Computed values

Formula & System & Functional & Remark & Result \\
\hline
α-cristobalite SiO$_{2}$(101) at a hydroxyl coverage of 4.9 nm⁻² (one OH per silanol Si) & reaction O-H* + AlMe2Cl → O-AlMe2* + HCl (first ligand exchange), simulation box cross-sectional area: 1.63 nm2 & HSE06-D3(BJ)//r2SCAN+rVV10 with a CCSD(T) cluster correction & r2SCAN+rVV10 missed its lab check on barriers & activation barrier, largest rise from a minimum to a saddle 0.73 eV; energy of the activated complex with the isolated reactants taken as zero -0.73 eV; reverse activation barrier from an intermediate 0.59 eV; overall barrier height including desorption, max(E$_{j}$ − E$_{i}$) over all states i and later states j 0.73 eV \\
bare β-Si3N4(10-10) & etch step ClF3(g) → ClF2 (on 2 N) + F (on 1 Si), with the surface's N-Si and N-Si parted (ClF3 breaking its Cl-F bond), 1.32 nm² cell & r2SCAN+rVV10 & not checked against measurements; no saddle was found & ΔE‡ relative to the initial state of the path 0.00 eV \\
wurtzite ZnO(0001) fluorinated with 5.6 bridging F nm⁻² & etch step *ZnF + *O + HF(g) + H2O(g) → *ZnF-F + *O-H + H2O(g), where F is shared with Zn and Zn (HF splitting its H-F bond over ZnF and O, with H2O as the proton's relay), initial O–Zn bond lengths of 1.94, 2.01, 2.04 and 2.05 Å for one O at the site, 1.08 nm² cell & rev-vdW-DF2//r2SCAN+rVV10 & not checked against measurements; a barrierless path may exist; a higher saddle may lie on the way; the barrier may be largely the molecule's release from another site; the polar slab has an unscreened field; the saddle covers only a later part of the step & activation energy E$_{a}$ with respect to the adsorbed reactant state 1.09 eV; transition-state energy minus the sum of the isolated reactant energies -0.85 eV; maximum energy increase from any state to any later state along the reaction path, counting desorption 1.26 eV \\
clean AlN(000$\bar{1}$)-(2×2) surface with Al adatoms & reaction N2H4(g) → NH2* + NH2* (dissociative adsorption; NH2 goes to the Al adatom and NH2 to the N rest atom) at an adatom and the nearest rest atom (bare Al and bare N), slab model with a 1.00 nm² lateral cell & RPBE//r2SCAN+rVV10 & r2SCAN+rVV10 missed its lab check on barriers & energy barrier measured from the adsorbed state 1.17 eV; ΔE‡ measured from the infinitely separated reactants -0.37 eV; reverse activation barrier E$_{a}$(rev) 2.14 eV \\
Si0.5Ge0.5(100)-(2×1), with one H on each dimer atom & etch step (*Ge)(*Si)(*SiH)GeF + HF(g) → (*Ge)(*Si)GeF2 + *SiH2 (HF breaking the Ge-Si dimer bond), at the Ge that starts bonded to F at 1.77, Si at 2.40, Si at 2.46 and Ge at 2.44 Å, whose 2.46 Å bond breaks, 1.22 nm² cell & rev-vdW-DF2//r2SCAN+rVV10 & r2SCAN+rVV10 missed its lab check on barriers; one random arrangement of the alloy & activation energy E$_{a}$ with respect to the adsorbed reactant state 1.50 eV; transition-state energy minus the sum of the isolated reactant energies 0.97 eV; backward barrier 1.66 eV \\
bare InN(10$\bar{1}$0) surface & reaction NH3(g) → NH2* + H* (dissociative adsorption; NH2 goes to the In atom and H to the N atom) at two top atoms that face each other across a trough (bare In and bare N), slab model with a 1.61 nm² lateral cell & RPBE//r2SCAN+rVV10 & r2SCAN+rVV10 missed its lab check on barriers & energy barrier measured from the adsorbed state 0.14 eV; ΔE‡ measured from the infinitely separated reactants -0.75 eV; reverse activation barrier E$_{a}$(rev) 0.36 eV \\
hydroxylated beta-Ga$_{2}$O$_{3}$ (010) surface with 5.8 terminal and 5.8 bridging OH groups per square nanometre & reaction O-H* + AlMe3 → O-AlMe2* + CH4 (first ligand exchange), slab model with a 1.37 nm² lateral cell & RPBE//r2SCAN+rVV10 & r2SCAN+rVV10 missed its lab check on barriers & energy barrier measured from the adsorbed state 0.51 eV; ΔE‡ measured from the infinitely separated reactants 0.24 eV; barrier for the back reaction of the adsorbed products 1.96 eV \\
OH-Si(111) (every atop Si site bearing one OH) & etch step (*Si)3Si(OH) + HF(g) + H2O(g) → (*Si)2SiF(OH) + *SiH + H2O(g) (HF breaking the Si-Si back bond, with H2O as the proton's relay), simulation box with 1.15 nm² in-plane area & RPBE//r2SCAN+rVV10 & r2SCAN+rVV10 missed its lab check on barriers; a higher saddle may lie on the way & activation energy E$_{a}$ with respect to the adsorbed reactant state 2.27 eV; transition-state energy minus the sum of the isolated reactant energies 1.45 eV; transition-state energy relative to the adsorbed products 1.75 eV \\
clean MgO(100) surface & etch step COF2(g) → COF (on 1 Mg and 1 O) + F (on 2 Mg), with the surface's Mg-O parted (COF2 breaking its C-F bond), simulation box with 1.41 nm² in-plane area & RPBE//r2SCAN+rVV10 & not checked against measurements; a lower path may exist; the path starts from an adduct; the saddle covers only a later part of the step; the saddle may be that of another motion & ΔE‡ relative to the initial state of the path 0.31 eV; transition-state energy minus the sum of the isolated reactant energies -0.18 eV \\
Ge(100)-(2×1), with one H on each dimer atom & etch step (*Ge)2GeCl2 → the surface without it + GeCl2(g) (GeCl2 leaving; once the site has reacted with 1 HCl), 1.28 nm² cell & rev-vdW-DF2//r2SCAN+rVV10 & r2SCAN+rVV10 missed its lab check on barriers; the saddle may be that of another motion & E$_{a}$ 1.46 eV; transition-state energy relative to the adsorbed products 0.07 eV; maximum energy increase from any state to any later state along the reaction path, counting desorption 1.96 eV \\
SiC (4H polytype, (11$\bar{2}$0) face, H-covered) & reaction CH4(g) + H* → CH3* + H2(g) (exchange with a surface group; the two bonds swap partners) at a surface Si atom, simulation box cross-sectional area: 1.07 nm2 & HSE06-D3(BJ)//r2SCAN+rVV10 & not checked against measurements & reaction barrier with respect to the adsorbed initial state 3.50 eV; energy of the activated complex with the isolated reactants taken as zero 3.34 eV; transition-state energy relative to the adsorbed products 3.10 eV; overall barrier height including desorption, max(E$_{j}$ − E$_{i}$) over all states i and later states j 3.50 eV \\
β-ZrF4(100) & ligand transfer F* + HCOOH → HCOO* + HF, which hands HCOO to a top Zr atom (originally bonded to 6 F), 1.54 nm² cell & RPBE//r2SCAN+rVV10 & r2SCAN+rVV10 missed its lab check on barriers; the saddle may be that of another motion & energy barrier from the adsorbed state 1.22 eV; relative energy of the transition state, with the separated reactants as zero 0.69 eV; E$_{TS}$ − E$_{products}$(ads) 0.07 eV \\
5-fold site on the GaF$_{3}$(01$\bar{1}$2) surface & ligand transfer F* + B(CH3)3 → CH3* + BF(CH3)2, which hands CH3 to a top Ga atom (originally bonded to 5 F), periodic surface cell, 2.01 nm² in area & ωB97M-V//r2SCAN+rVV10 & r2SCAN+rVV10 missed its lab check on barriers; a lower path may exist & energy barrier from the adsorbed state 0.26 eV; relative energy of the transition state, with the separated reactants as zero -0.48 eV; E$_{TS}$ − E$_{products}$(ads) 0.72 eV \\
α-AlF3(01-12) with one added AlF3 unit & ligand transfer F* + GeCl4 → Cl* + GeFCl3, which hands Cl to the added Al atom (originally bonded to 5 F), 1.92 nm² cell & HSE06-D3(BJ)//r2SCAN+rVV10 & r2SCAN+rVV10 missed its lab check on barriers; a higher saddle may lie on the way; a lower path may exist; the barrier may be largely the molecule's release from another site & energy barrier from the adsorbed state 1.33 eV; relative energy of the transition state, with the separated reactants as zero 0.67 eV; E$_{TS}$ − E$_{products}$(ads) 0.42 eV \\
($\bar{1}$11) surface of monoclinic HfO$_{2}$, hydroxylated with 2.3 terminal and 2.3 bridging OH per nm² & reaction O-H* + InCl3 → O-InCl2* + HCl (first ligand exchange), simulation box cross-sectional area: 1.31 nm2 & rev-vdW-DF2//r2SCAN+rVV10 & r2SCAN+rVV10 missed its lab check on barriers; no saddle was found & reaction barrier with respect to the adsorbed initial state 1.92 eV \\
fluorinated bixbyite In2O3(111), with 3.4 bridging F per nm² & etch step *InF + *O + HF(g) + HF(g) → *InF-F + *O-H + HF(g) (HF splitting its H-F bond over InF and O, with a second HF as the proton's relay), at a site with one In that starts bonded to O at 2.15, O at 2.16, O at 2.20, O at 2.25, O at 2.27 and F at 2.28 Å, 1.78 nm² cell & HSE06-D3(BJ)//r2SCAN+rVV10 & not checked against measurements; a barrierless path may exist; a higher saddle may lie on the way; a lower path may exist; no saddle was found & ΔE‡ relative to the initial state of the path 0.79 eV \\
H$_{12}$Si$_{108}$ model of a-Si:H with 10% H & reaction Si-Si + CH3OH → Si-OCH3 + H-Si of one molecule with one Si-Si bond, via the lowest-energy TS located among the bonds studied & r2SCAN+rVV10 & barely checked against measurements; a learned potential made the glass; probably about 0.2 eV too low, to judge by coupled cluster on molecules; includes the molecule's move from another atom, where it may react more easily & reaction barrier measured from the molecule's most stable state beside the bond 0.96 eV \\
hydroxylated α-Al$_{2}$O$_{3}$ (0001) with a bridging OH density of 15.3 nm⁻² & reaction O-H* + SiH3Cl → O-SiH3* + HCl (first ligand exchange), simulation box cross-sectional area: 1.37 nm2 & RPBE//r2SCAN+rVV10 & r2SCAN+rVV10 missed its lab check on barriers & reaction barrier with respect to the adsorbed initial state 0.96 eV; energy of the activated complex with the isolated reactants taken as zero 1.09 eV; overall barrier height including desorption, max(E$_{j}$ − E$_{i}$) over all states i and later states j 1.09 eV \\